Computed values

Formula & System & Theory & Remark & Result \\
\hline
atomic F on the Al-terminated γ-TiAl(110) surface & indices of the four-atom cell, the most weakly bound atom of an adsorbed layer of 4.4 F atoms/nm² (3 per cell), with the others left on the surface, most stable site & rev-vdW-DF2 & - & Δr_max of the host atoms (due to all F in the cell) 0.65 Å; total strain energy of the substrate in the simulation cell, arising from all its F atoms 0.75 eV \\
chlorinated α-Al2O3(0001), with 5.1 terminal Cl and 5.1 bridging OH per nm² & reaction O-H* + Zr(NMe2)4 → O-Zr(NMe2)3* + HNMe2 (first ligand exchange), 1.37 nm² cell & transition-state theory on ωB97M-V//r2SCAN+rVV10 & r2SCAN+rVV10 missed its lab check on barriers; a higher saddle may lie on the way; a lower path may exist & log₁₀ of the first-order rate constant for crossing the barrier from an intermediate, in s⁻¹, at 100 °C -33.9; log₁₀ of the first-order rate constant for crossing the barrier from an intermediate, in s⁻¹, at 200 °C -24.0; log₁₀ of the first-order rate constant for crossing the barrier from an intermediate, in s⁻¹, at 300 °C -17.6; log₁₀ of the first-order rate constant for crossing the barrier from an intermediate, in s⁻¹, at 400 °C -13.0 \\